DFT results

amorphous Hf49Ti23Zr16Sc12 oxide; r²SCAN+rVV10 (remark: a learned potential made the glass; this method failed its lab check; its conductivities tend to be low); κAF at 300 K 0.896 W/m·K; thermal diffusivity coefficient at 300 K 0.350 mm²/s
a-B₀.₈₈₂N₀.₁₁₈:H (24 at.% H, ρ = 1.426 g/cm³); r²SCAN+rVV10 (remark: a learned potential made the glass; this method failed its lab check; its conductivities tend to be low); κAF at 300 K 0.626 W/m·K; thermal diffusivity coefficient at 300 K 0.365 mm²/s
amorphous silicon lithium aluminum oxide (Li/(Si+Li+Al) = 0.3, Al/(Si+Li+Al) = 0.16); r²SCAN+rVV10 (remark: a learned potential made the glass; this method failed its lab check; its conductivities tend to be low); κAF at 300 K 1.02 W/m·K; thermal diffusivity coefficient at 300 K 0.495 mm²/s
amorphous Al83Lu12Si5 oxide; r²SCAN+rVV10 (remark: a learned potential made the glass; this method failed its lab check; its conductivities tend to be low); κAF at 300 K 1.17 W/m·K; thermal diffusivity coefficient at 300 K 0.492 mm²/s
a-Si–Se (49 at.% Si and 51 at.% Se); r²SCAN+rVV10 (remark: a learned potential made the glass; this method failed its lab check; its conductivities tend to be low); κAF at 300 K 0.198 W/m·K; thermal diffusivity coefficient at 300 K 0.153 mm²/s
amorphous Sb33S67; r²SCAN+rVV10 (remark: a learned potential made the glass; this method failed its lab check; its conductivities tend to be low); κAF at 300 K 0.197 W/m·K; thermal diffusivity coefficient at 300 K 0.140 mm²/s
amorphous Ge29Sb12Se37S22; r²SCAN+rVV10 (remark: a learned potential made the glass; this method failed its lab check; its conductivities tend to be low); κAF at 300 K 0.170 W/m·K; thermal diffusivity coefficient at 300 K 0.123 mm²/s
a-HfZrON (30.8 at.% Hf, 7.7 at.% Zr, 30.8 at.% O and 30.8 at.% N); r²SCAN+rVV10 (remark: a learned potential made the glass; this method failed its lab check; its conductivities tend to be low); κAF at 300 K 0.829 W/m·K; thermal diffusivity coefficient at 300 K 0.338 mm²/s